crystal & system & functional & Bader atomic charge of the Cu atom taking part in the reaction, at the transition state [e] & Bader atomic charge of the C atom taking part in the reaction, at the transition state [e] & Bader atomic charge of the H atom taking part in the reaction, at the transition state [e] \\
\hline
Cu(111) (clean surface) & reaction Hf(NMe2)4 → C8H23HfN4* + H* (by C-H scission; Hf(NMe2)4 = tetrakis(dimethylamido)hafnium) at a full inhibitor layer of thiophene (bound by thiophene → C4H3S* + ½ H2; 4.7 per nm²), less one molecule per cell,, 1.48 nm² cell & r²SCAN+rVV10 & 0.07 & 0.53 & -0.23 \\